First-principles data

PBE gives a Li atom occupying a Zn lattice site (next to 3 S and 1 Se) in ordered ZnS$_{0.5}$Se$_{0.5}$ in P3m1 (25% Li substitution) a lattice constant a of 3.883 Å, a lattice constant c of 6.718 Å, a mean distance from the doped site to its 4 nearest neighbours of 2.473 Å and a change in volume per atom of 0.666 %.

PBE gives AuCu in P-6m2 a lattice constant a of 2.859 Å and a lattice constant c of 4.334 Å.